Simulation summary

Within DFT (r2SCAN), the yttrium–yttrium complex (Y_Sn–Y_Sn) in α-SnO (P4/nmm) (net charge +2 e) (remark: such values missed their lab check) is found to have an initial-state shift in O 1s core-electron binding energy (ΔCEBE) from its perfect-crystal value, for a single atom 0.9 Å from the defect center of -0.45 eV, an initial-state shift in O 1s core-electron binding energy (ΔCEBE) from its perfect-crystal value, for a single atom 2.1 Å from the defect center of 0.33 eV, an initial-state shift in O 1s core-electron binding energy (ΔCEBE) from its perfect-crystal value, for a single atom 3.0 Å from the defect center of 0.49 eV, an initial-state shift in O 1s core-electron binding energy (ΔCEBE) from its perfect-crystal value, for a single atom 3.1 Å from the defect center of 0.28 eV, an initial-state shift in O 1s core-electron binding energy (ΔCEBE) from its perfect-crystal value, for a single atom 3.3 Å from the defect center of 0.14 eV and an initial-state shift in O 1s core-electron binding energy (ΔCEBE) from its perfect-crystal value, for a single atom 3.5 Å from the defect center of 0.34 eV.
oxygen vacancy (V_O) in the vicinity of the Al₂O₃/Ge(001) interface (within the amorphous Al₂O₃ layer, 0.4 Å from its boundary with the upper (001) face of Ge (interface 1), 1 Al and 2 Ge in the site's first coordination shell) was studied in hybrid DFT (HSE06) (remark: one site in one model; the carrier is trapped on other atoms nearby; its rebonding leaves an atom further out short of a bond), where its total spin magnetic moment (q = -2) equals 0.00 Bohr magnetons and its shortest Ge–Al separation across the vacancy, charge state -2 equals 3.22 angstrom.